Computed values

AlCsO₈Si₃ (P1̄, #2) by DFT (r2SCAN) -> average electron effective mass 0.48 mₑ
Al₂O₈RaSi₂ (P3̄, #147) by DFT (r2SCAN) -> average electron effective mass 0.48 mₑ
Cs₂SSe (P2₁/c, #14) by r2SCAN+rVV10 -> average electron effective mass 2.70 mₑ
FrCmTe₂ (P6₃/mmc, #194) by r2SCAN+rVV10 -> average electron effective mass 0.54 mₑ
BrClGe (P1̄, #2) by r2SCAN+rVV10 -> average electron effective mass 0.87 mₑ
Fe₂Se₄V (C2/m, #12) by hybrid DFT (HSE06) -> average electron effective mass 0.38 mₑ
K₃O₉PaTa₂ (P3̄m1, #164) by DFT (r2SCAN) -> average electron effective mass 1.80 mₑ
AgO₄RbS (P31c, #159) by DFT (r2SCAN) -> average electron effective mass 0.59 mₑ
Ba₄LiO₁₂U₃ (Im3̄m, #229) by r2SCAN+U -> average electron effective mass 6.10 mₑ
Ag₂Br₂CdCl₂ (Pmn2₁, #31) by r2SCAN+rVV10 -> average electron effective mass 0.34 mₑ
F₆Li₂MgPd (P1, #1) by DFT (r2SCAN) -> average electron effective mass 14.00 mₑ
Cl₂CsHgNO₃ (P6₃/mmc, #194) by DFT (r2SCAN) -> average electron effective mass 1.20 mₑ
FrLiNd₂O₄ (Cmcm, #63) by DFT (r2SCAN) -> average electron effective mass 0.64 mₑ
CdV₂O₆ (cadmium metavanadate) (C2/m, #12) by DFT (r2SCAN) -> average electron effective mass 4.60 mₑ
VO2F (P1) by DFT (r2SCAN) -> average electron effective mass 2.70 mₑ
F₆MnZn (R3̄, #148) by r2SCAN+U -> average electron effective mass 3.00 mₑ
C₁₄H₁₀O₂N₂Br₂ (P1̄, #2) by r2SCAN+rVV10 -> average electron effective mass 1.70 mₑ
Ca₂F₆Ni (P4₂/mnm, #136) by r2SCAN+U -> average electron effective mass 43.00 mₑ
HfIr₂Sb₂Ti (Pm, #6) by DFT (r2SCAN) -> average electron effective mass 0.80 mₑ
C14H15N3S (P-1) by r2SCAN+rVV10 -> average electron effective mass 2.00 mₑ
LiCa2AcSe4 (P2/m) by r2SCAN+rVV10 -> average electron effective mass 0.45 mₑ
Hf₃O₈Zr (P1̄, #2) by DFT (r2SCAN) -> average electron effective mass 1.70 mₑ
HfK₂Np₂Se₆ (C2/m, #12) by r2SCAN+rVV10 -> average electron effective mass 0.45 mₑ
CrLa₃Se₆ (Pnnm, #58) by r2SCAN+rVV10 -> average electron effective mass 0.53 mₑ
Ag₈S₆Si (Pna2₁, #33) by DFT (r2SCAN) -> average electron effective mass 0.25 mₑ
LiGaPo2 (I-42d) by r2SCAN+rVV10 -> average electron effective mass 0.14 mₑ
I₄K₂O₂U (C2/m, #12) by r2SCAN+rVV10 -> average electron effective mass 23.00 mₑ
BaCsLiO₇P₂ (P2₁/c, #14) by DFT (r2SCAN) -> average electron effective mass 0.52 mₑ
Cd₃Cl₈Sn (R3̄m, #166) by r2SCAN+rVV10 -> average electron effective mass 0.47 mₑ
BaF₈Sr₂V (P2/m, #10) by r2SCAN+U -> average electron effective mass 0.63 mₑ
Au₂CsPS₄ (I222, #23) by r2SCAN+rVV10 -> average electron effective mass 0.65 mₑ
FeC₂O₄·2H₂O (C2/c, #15) by r2SCAN+U+rVV10 -> average electron effective mass 3.50 mₑ